{"compound": "Li₄CuAl₄Si₃", "space_group": "P4̄3m, #215", "method": "r2SCAN", "magnetization M [Bohr magnetons per atom]": 0.00}